Computed values

At the HSE level, As5Au4P (Cm, No. 8) (remark: doubtful: it includes the strain energy of another functional's geometry) shows an energy of mixing from Au2P3 and Au2As3 in the C2/m structure of 28.03 meV/atom.